Crystal; Space group; System; Functional; Result
Mo0.65Mn0.35Te2; P63/mmc; random alloy; r²SCAN+rVV10; "mean nearest neighbour distances (Mo–Te) 2.73 Å; mean nearest neighbour distances (Mn–Te) 2.70 Å"
TiHfCuSn (Ti fraction 0.25); P63mc; chemically disordered alloy; DFT-r2SCAN; "mean nearest neighbour distances (Ti–Ti) 3.15 Å; mean nearest neighbour distances (Ti–Hf) 3.17 Å; mean nearest neighbour distances (Ti–Cu) 3.04 Å; mean nearest neighbour distances (Ti–Sn) 2.98 Å; mean nearest neighbour distances (Hf–Hf) 3.20 Å; mean nearest neighbour distances (Hf–Cu) 3.03 Å"